| Crystal | System | Theory | Remark | Result |
|---|---|---|---|---|
| bare TiN(100) | surface Ti atom (bonded to 5 N, and to N of the adsorbate; 0.2 Å below the adsorbate-free surface's top heavy atom) beside reacted trisilylamine (rearranged), coverage 0.86 per nm² | RPBE ΔSCF on r²SCAN+rVV10 geometries | its lab check passed, but had no case like this; its calibration, in a metal, may not carry over; other products may be lower | Ti 2p3/2 core-electron binding energy (CEBE) from E_F on a scale anchored to one measured line 454.63 eV |
| clean (001) face of TiSi2 in the C54 structure | surface Ti atom (bonded to 8 Si, and to O of the adsorbate; level with the adsorbate-free surface's top heavy atom) beside intact adsorbed MeOH, at a coverage of 0.64/nm² | PBEsol ΔSCF on r²SCAN+rVV10 geometries | its lab check passed, but had no case like this; the thin slab distorts; the surface is metastable, as it has a lower form; its calibration, in a metal, may not carry over | Ti 2p3/2 core-electron binding energy (CEBE) from E_F on a scale anchored to one measured line 453.98 eV |
| hydroxylated anatase TiO2 (001) facet with 4.7 singly coordinated OH groups per nm² | surface Ti atom (bonded to 5 O, and to O of the adsorbate; 1.6 Å below the adsorbate-free surface's top heavy atom) beside intact adsorbed iPrOH, at a coverage of 0.78/nm² | r²SCAN ΔSCF on r²SCAN+rVV10 geometries | the real surface's full reconstruction is left out; its calibration, in a metal, may not carry over; less sure for a transition metal in a compound | Ti 2p3/2 XPS binding energy referred to the vacuum level of the surface before adsorption and calibrated to a single measured peak 463.51 eV |
| monoclinic HfO2(010) sandwiched between TiN(001) electrodes with an excess of 7.5 O atoms/nm² | Ti atom (bonded to 1 O at 1.95 Å and 5 N at 2.01 to 2.33 Å; 2.4 Å from the defect's centre; in the electrode's outer plane) at an O vacancy (2.1 Å into the monoclinic HfO2(010) from the electrode's outer plane) in a stack | r²SCAN ΔSCF | atoms' shifts narrowly missed their lab check; one small model of the interface; includes a wider rearrangement of the stack | BE(Ti 2p3/2) from the Fermi level after calibration against a single measured line 456.09 eV; ΔBE of Ti 2p (reference: mean line inside the electrode, defect absent) 0.94 eV |
| orthorhombic Hf0.5Zr0.5O2 between TiN(111) electrodes with 5.6 more O per nm² | Ti atom (bonded to 3 N at 2.06 to 2.14 Å, 1 C at 2.08 Å and 2 O at 2.14 to 2.23 Å; bonded to the added C; in the electrode's outer plane that the polarization points towards) at interstitial C (1.4 Å outside the electrode's outer plane that the polarization points towards) in a stack | LAK ΔSCF on r²SCAN geometries | atoms' shifts narrowly missed their lab check; one small model of the interface; the oxide has a head-to-head domain wall; includes a wider rearrangement of the stack | BE(Ti 2p3/2) from the Fermi level after calibration against a single measured line 454.68 eV; ΔBE of Ti 2p (reference: mean line inside the electrode, defect absent) -0.34 eV |
| metal-insulator-metal stack (amorphous HfO2, Ti3AlC(001) electrodes) | Ti atom (bonded to 1 O at 1.99 Å, 1 C at 2.08 Å, 3 Al at 2.97 to 3.18 Å and 2 Hf at 2.99 to 3.16 Å; in the electrode's outer plane) in a stack | LAK ΔSCF on r²SCAN geometries | atoms' shifts narrowly missed their lab check; one small model of the interface; the stack's own moments are left out | BE(Ti 2p3/2) from the Fermi level after calibration against a single measured line 454.32 eV; Ti 2p core-level shift (CLS) with respect to the mean line inside the electrode 0.15 eV |
| Mo(110) (clean surface) | Ti atom (in Cl2Ti; bonded to 2 Cl, and to 4 Mo of the surface) of the adsorbed product of the step TiCl3* → TiCl2* + Cl* (earlier: TiCl4 dissociates at its bond to Cl), at a coverage of 0.89/nm² | RPBE ΔSCF on r²SCAN+rVV10 geometries | its lab check passed, but had no case like this; its calibration, in a metal, may not carry over; the product may have lower forms; less sure for a transition metal in a compound | Ti 2p3/2 core-electron binding energy (CEBE) from E_F on a scale anchored to one measured line 453.87 eV |
| TiN(001)/a-ZrO2/TiN(001) (+5.2 O/nm²) | Ti atom (bonded to 6 N at 2.07 to 2.16 Å; 4.3 Å into the electrode from the electrode's outer plane) in a stack | LAK ΔSCF on r²SCAN geometries | atoms' shifts narrowly missed their lab check; one small model of the interface | BE(Ti 2p3/2) from the Fermi level after calibration against a single measured line 454.95 eV; Ti 2p core-level shift (CLS) with respect to the mean line inside the electrode -0.01 eV |
| gaseous tetrakis(dimethylamido)titanium (Ti(NMe2)4) | Ti atom (bonded to 4 N), isolated, in vacuum | r²SCAN ΔSCF on r²SCAN+rVV10 geometries | its calibration, in a metal, may not carry over; less sure for a transition metal in a compound | titanium 2p3/2 ionisation energy referred to the vacuum level and calibrated against one measured line 460.57 eV |
| pristine AlN (10-10) facet | Ti atom (bonded to 4 Cl, and to 2 N of the surface) of intact adsorbed TiCl4, at a coverage of 1.08/nm² | PBEsol ΔSCF on r²SCAN+rVV10 geometries | its lab check passed, but had no case like this; partly dissociated, with a bond stretched by over 18%; its calibration, in a metal, may not carry over; less sure, as electrons probably drifted into a level that the hole pulls down; less sure for a transition metal in a compound | Ti 2p3/2 XPS binding energy referred to the vacuum level of the surface before adsorption and calibrated to a single measured peak 461.86 eV |
| hydroxylated tetragonal SrTiO3(001), SrO-ended, with 3.3 OH that bridge two Sr and 3.3 lattice OH per nm² | surface Ti atom (bonded to 6 O; 3.5 Å below the surface's top heavy atom; one of 4 alike) | HSE06 ΔSCF on r²SCAN+rVV10 geometries | its lab check passed, but had no case like this; the real surface's full reconstruction is left out; the surface is metastable, as it has a lower form; its calibration, in a metal, may not carry over; less sure for a transition metal in a compound | titanium 2p3/2 ionisation energy referred to the vacuum level and calibrated against one measured line 460.48 eV |
| bare Ir(111) | Ti atom (in I2Ti; bonded to 2 I, and to 4 Ir of the surface) of reacted TiI4 (split into I2Ti (on Ir) and 2 × I (on Ir)), coverage 0.98 per nm² | r²SCAN ΔSCF on r²SCAN+rVV10 geometries | its lab check passed, but had no case like this; its calibration, in a metal, may not carry over; other products may be lower; less sure for a transition metal in a compound | Ti 2p3/2 core-electron binding energy (CEBE) from E_F on a scale anchored to one measured line 454.42 eV |
| amorphous Al2O3 with 7.2 OH per nm² | Ti atom (bonded to 4 F, and to 3 O of the surface) of intact adsorbed TiF4, coverage 0.90 per nm² | r²SCAN ΔSCF on r²SCAN+rVV10 geometries | its lab check passed, but had no case like this; one small patch, and a learned potential made the glass; the surface is metastable, as it has a lower form; partly dissociated, with a bond stretched by over 18%; its calibration, in a metal, may not carry over; a bond of the surface opens; less sure, as electrons probably drifted into a level that the hole pulls down; less sure for a transition metal in a compound | Ti 2p3/2 XPS binding energy referred to the vacuum level of the surface before adsorption and calibrated to a single measured peak 464.10 eV |